Calculated properties

CH3F on Mo(321) | r2SCAN+rVV10//rev-vdW-DF2 (remark: the same calculation in rev-vdW-DF2 missed its lab check) | adsorption energy (negative if bound) -0.63 eV | formation energy (against CH4(g), HF(g) and H2(g)) 0.57 eV